| Crystal | Space group | System | Theory | Theoretical widest gap near the Fermi level [eV] | Theoretical gap between filled and empty levels [eV] | Net spin moment of the cell [μB] | Largest spin moment on one atom [μB] |
|---|---|---|---|---|---|---|---|
| Ca2NbN3 | Cmc21 | C substituting for N (5-fold site), 16.7% C | HSE06 hybrid DFT | 1.502 | 1.297 | 1 | 0.475 |